DFT results

Crystal, Space group, Method, Remark, Enthalpy of formation [eV atom⁻¹]
CuGaSSe, Cc, PET-OMat-S (machine-learned potential), -, -0.5
monoclinic CrKP2S7, C2, LDA, doubtful: it includes the strain energy of another functional's geometry, -0.6
tetragonal MoCrC2, P4/mmm, revPBE, -, 0.1
orthorhombic Hf2CaO5, Cmcm, PBE, doubtful: it includes the strain energy of another functional's geometry, -3.5
orthorhombic Ni2Co3Fe3, Pmmm, vdW-DF-cx, doubtful: it includes the strain energy of another functional's geometry, 0.0
monoclinic PtZrS2Se2, P2/m, PBE+D3(BJ), -, -0.9
hexagonal Mg2PBr, P-6m2, MACE-MPA-0 (machine-learned potential), doubtful: it includes the strain energy of another functional's geometry, -0.3
rhombohedral ZrIn2CaO6, R32, PBE, -, -2.2
Cd3BeSe4, Cmmm, PET-OMat-S (machine-learned potential), -, -0.4
tetragonal Fe2YSi2, I4/mmm, PBEsol, -, -0.8
monoclinic Ti2ZrHfO8, P2, LDA, doubtful: it includes the strain energy of another functional's geometry, -3.6
La2ScAlSe6, P4/mmm, r2SCAN, -, -1.6
Ag3NbS4, P-43m, PBE, -, -0.5
TiRhCoAl, Pmmm, PET-OMat-S (machine-learned potential), -, -0.7
trigonal ZnHgSeTe, P3m1, PBEsol, -, -0.3
tetragonal Ta2S5, I4/mmm, revPBE, doubtful: it includes the strain energy of another functional's geometry, -0.5